Computed values

With PBE0-D3(BJ), we obtain for gaseous Li(iPr-amd) (iPr-amd: N,N'-diisopropylacetamidinato) a Li-N distance (centre to ligand) of 1.873 Å, an intrinsic atomic orbital charge on the central Li of 0.83 e and a Bader charge on the central Li of 0.91 e. Calculations on gaseous Li(NMe2) with PBE0-D3(BJ) yield a Li-N distance (centre to ligand) of 1.737 Å, an intrinsic atomic orbital charge on the central Li of 0.90 e and a Bader charge on the central Li of 0.90 e.